DFT results

Compound, System, Functional, Remark, "EB(Hf 4f7/2) (adsorbate-free surface E_vac = 0, calibrated to one experimental line) [eV]"
amorphous HfO2 with 6.7 F per nm², "surface Hf atom (bonded to 5 O and F, and to N of the adsorbate; 3.3 Å below the adsorbate-free surface's top heavy atom) beside intact adsorbed Hf(NMe2)4, coverage 0.84 per nm²", r2SCAN ΔSCF on r2SCAN+rVV10 geometries, "its lab check passed, but had no case like this; one small patch, and a learned potential made the glass; the surface is metastable, as it has a lower form; its calibration, in a metal, may not carry over; less sure for a transition metal in a compound", 22.29